Computed values

* tantalum niobium germanide Ta2Nb3Ge [R-3m]: HSE06 computed Eg 0.00 eV
* intermetallic Nb3Ru2Cu [P4/mmm]: HSE12 computed Eg 0.00 eV